{"compound": "TiCdLiNaO4", "space_group": "I-4", "method": "r2SCAN meta-GGA", "static dielectric constant": 7.6}
{"compound": "rhombohedral KNbO3", "space_group": "R3m", "system": "+1% biaxial strain in the (11-20) plane", "method": "r2SCAN meta-GGA", "static dielectric constant": 28.8, "measured": "unstrained KNbO3 (Amm2): static permittivity = 700 (293 K, approximate value)"}